compound	system	theory	remark	minimum bond distance r_min(N–Al) [Å]	maximum bond distance r_max(N–Al) [Å]	surface–adsorbate N–C bond length [Å]
pristine AlN(101̄0)	surface N atom (bonded to 2 Al, and to C of the adsorbate; 0.1 Å above the adsorbate-free surface's top heavy atom) beside intact adsorbed W(CO)6, coverage = 1.08/nm2	r²SCAN+rVV10	at best metastable, as a reacted form is lower; a bond of the surface opens	1.86	1.88	1.35